Crystal; System; Functional; Remark; Hirshfeld charge of the Sb atom (in the top atomic layer) [e]; Hirshfeld charge of the Sb atom (in the second atomic layer) [e]; Hirshfeld charge of the Sb atom (in the third atomic layer (between the dimer rows)) [e]; Hirshfeld charge of the Sb atom (in the third atomic layer (under a dimer row)) [e]; Hirshfeld charge of the Sb atom (in the fourth atomic layer (between the dimer rows)) [e]; Hirshfeld charge of the Sb atom (in the fourth atomic layer (under a dimer row)) [e]
strained H:Si(001)-2×1 (ε_∥ = −3.0%); neutral Sb atom on Si's site, 2.22 nm² cell; r2SCAN+rVV10; a state is metallic, and so sensitive to the k-mesh; 0.23; 0.13; 0.15; 0.15; 0.15; 0.14